DFT (r2SCAN) run on palladium at the Σ19 (331)[1-10] symmetric tilt grain boundary in face-centered cubic copper, one solute atom per 1.11 nm² (remark: this method missed its lab check) finished: segregation energy from a substitutional site in bulk Cu (negative if bound) (most stable site) = -0.19 eV